First-principles data

[r²SCAN] Sc7SiS5 (Cmcm): shear modulus = 56 GPa, Young's modulus = 141 GPa
[r²SCAN] Th2Au3 (P4/mbm): net magnetic moment = 0.00 μB per atom
[HSE06 with spin-orbit coupling] SrBe2As2 (I4/mmm): excess of the least direct gap over the band gap by HSE06 with spin-orbit coupling = 0.13 eV, narrowing of HSE06's band gap by spin-orbit coupling = 0.12 eV
[r²SCAN] TiMo (Cmmm): net magnetic moment = 0.00 μB per atom
[HSE06 with spin-orbit coupling where it matters, over all directions] ordered In0.5Ga0.5N (I-42d): mean electron effective mass = 0.14 electron masses
[r²SCAN] RuIr8As23 (Pm): formation energy = -0.40 eV per atom
[r²SCAN] HfCuGe (Pnma): root-mean-square Fermi velocity = 4.05 10⁵ m/s, plasma frequency along a = 3.87 eV, plasma frequency along b = 2.99 eV, plasma frequency along c = 2.91 eV
[r²SCAN] Heusler Co2FeGa (210) surface: surface energy = 2.45 J/m²
[r2SCAN+D4] bismuth diselenide (C2/m): formation energy = -0.35 eV per atom
[r²SCAN] CaCd3 (Pnma): density = 6.35 g/cm³, cohesive energy = 1.63 eV/atom, states at Fermi level = 0.453 per eV per atom
[r²SCAN] Li2Mo3S4 (100) surface (P1) (remark: may be polar): surface energy = 0.61 J/m²
[r²SCAN] TiGeSi (131) surface (Cmcm): work function = 4.46 eV
[r2SCAN+rVV10] Mg2RhCu3 (R-3m): bulk modulus = 123 GPa
[r²SCAN] Y8Sc23RuO48 (P2) (remark: the magnetic order is undecided): largest atomic moment = 0.64 μB, magnetisation = 0.01 T, lead of parallel spins over the best other order = 0.0 meV per magnetic atom
[HSE06] La3InTe6 (Pnnm): calculated least direct gap = 0.87 eV, calculated band gap with spin-orbit coupling = 0.63 eV
[r²SCAN] Fe3CoGa (11-20) surface (R-3m): work function = 4.67 eV
[the study of adsorption in HSE06 (starting from r2SCAN's structures)] Ti6AlSn (0001) surface (P-6m2) (remark: on one of two sides that nearly tie): adsorption energy of H by HSE06 = -1.57 eV
[r²SCAN] La5Mo2O12 (11-2) surface (C2/m): surface energy = 0.74 J/m²
[r²SCAN] Nb5W3 (Cmmm): volume = 17.1 Å³ per atom
[r²SCAN] Sc3MgCo2 (P4/mmm): formation energy = -0.26 eV per atom
[r²SCAN] ScZrFe4 (F-43m): net magnetic moment = 1.16 μB per atom
[r²SCAN] Ca2Rh2Al (Immm): spin polarisation of the current, negative for the minority spin = 0.00 %, lowest plasma frequency of any direction = 3.52 eV, highest plasma frequency of any direction = 5.78 eV, resistivity times mean free path = 14.8 10⁻¹⁶ Ω m², resistivity times mean free path, along the best axis = 10.8 10⁻¹⁶ Ω m², resistivity times mean free path, along the worst axis = 23.5 10⁻¹⁶ Ω m²
[r²SCAN] Mn2Pt5Ga (Pbam): shear modulus = 74 GPa, Young's modulus = 198 GPa
[r2SCAN+rVV10] SrPd2Bi2 (P21/m): elongation of the equilibrium shape = 1.03, flatness of the equilibrium shape = 1.05, share of the equilibrium shape on its main form of face = 22 %, mean surface energy of the equilibrium shape = 0.809 J/m², formation energy of a 5 nm particle = -0.476 eV per atom, sphericity of the equilibrium shape = 0.95
[r²SCAN] indium monosulfide (I4/mmm): net magnetic moment = 0.00 μB per atom
[r²SCAN] ZrPdAs (101) surface (Pmmn): surface energy = 1.37 J/m²
[r²SCAN] Rh3Si7 (Im-3m) (remark: +1.18 eV on another face): adsorption energy of H less that of CO by r2SCAN = 0.66 eV
[r²SCAN] Sr2CaTi3O9 (110) surface (P4/mmm) (remark: may be polar): surface energy = 3.74 J/m²
[PBEsol] hexagonal niobium diboride: shear modulus = 219 GPa, Young's modulus = 530 GPa [observed: Young's modulus 630 GPa]
[r²SCAN] ordered K0.5Na0.5Cl (11-23) surface (R-3m): surface energy = 0.29 J/m²
[r²SCAN] Ta18RhGe11 (C2), spin-unpolarized: density = 13.96 g/cm³, cohesive energy = 6.73 eV/atom, states at Fermi level = 0.399 per eV per atom
[r2SCAN+rVV10] Pd8RhSe15 (P1): density = 7.54 g/cm³, energy above competing phases = 129 meV/atom, cohesive energy = 3.65 eV/atom, states at Fermi level = 0.49 per eV per atom